Calculated properties

We ran PBEsol on TiHf$_{2}$O$_{6}$ (P4$_{2}$/mnm, No. 136) and found that its hole mass (harmonic mean over directions) is 2.207 m_e, its shear modulus (Hill average) is 105.8 GPa, its Young's modulus (Hill average) is 274.3 GPa, its elastic constant C11 is 280.3 GPa and its elastic constant C12 is 195.7 GPa.